DFT results

We ran N12 on the (110) facet of MnPd₄ intermetallic (I4/m) (12.9 Å thick film) (remark: not the ground state; doubtful: it includes the strain energy of another functional's geometry) and found that its surface energy is 1.8 J/m2.
When the (100) surface of LaRhNiGa2 (P4/nmm) (8.5 Å film) is calculated with DFT-HSE06 (remark: doubtful: it includes the strain energy of another functional's geometry), the surface energy is 1.4 J/m2.
When the (0001) facet of Mo₂Cr intermetallic (P-3m1) (13.2 Å thick film) is calculated with DFT-r2SCAN, the surface energy is 3.1 J/m2.
When the (010) facet of rubidium lithium cadmium oxide (RbLiCd₃O₄) (Cm) (7.3 Å thick film) is calculated with DFT-PBEsol, the surface energy is 0.8 J/m2.